compound & case & method & remark & result \\
\hline
gaseous Mo(OH)5 & - & PBE0-D3(BJ) & - & d_min(Mo-O), central atom to ligand 1.844 Å; longest Mo–O distance from central atom to ligand 1.900 Å; central Mo atomic charge from intrinsic atomic orbitals 1.84 e; Bader partial charge on the Mo centre 2.62 e \\
NH2/NH-terminated amorphous Si3N4 (4.3 NH2/nm², 4.3 NH/nm²) & reaction [C5H7O2]* + Hf(OtBu)4 → OtBu* + [C5H7O2]Hf(OtBu)3 (Hf(OtBu)4 = tetrakis(tert-butoxo)hafnium) at a full inhibitor layer of acetylacetone (enol) (bound by Hacac + NH2* → C5H7O2* + NH3; 3.4 per nm²), simulation cell cross-section 1.16 nm² & rev-vdW-DF2//r²SCAN+rVV10 & not checked against measurements; crowded by its periodic images; from a constrained structure, not a true saddle; its edge-sharing tetrahedra may be unusually reactive; one patch of a glass that a learned potential made; the slab has a lower form & activation energy Ea referenced to the adsorbed state 7.34 eV \\
single W adatom on a free-standing pristine 1H-MoTe2 monolayer & TS for passing through the sheet & r²SCAN+rVV10 & - & normal distance to the central plane of the 2D layer 2.74 Å; net Bader charge of W 0.39 e; μ_W (Hirshfeld) 2.62 Bohr magnetons; spin moment of the whole cell (N↑ − N↓) 4 Bohr magnetons; shortest W–Te distance d_min 2.54 Å; shortest W–Mo distance d_min 2.77 Å \\
AlH3(N(CH3)3) adsorbed on Ir(111) precovered with 11.6 Al per nm² & cell cross-section 1.03 nm^2 & rev-vdW-DF2 & this method missed its lab check on clean surfaces; the surface itself rearranges; an adsorbed state may be short-lived; the search may have missed a lower arrangement of the layer & adsorption energy (negative values indicate binding) -1.39 eV \\